Simulation summary

C3 Nb4 Sb3 Zr2 (C2/c, No. 15) by r²SCAN → volume 16.6 Å³ per atom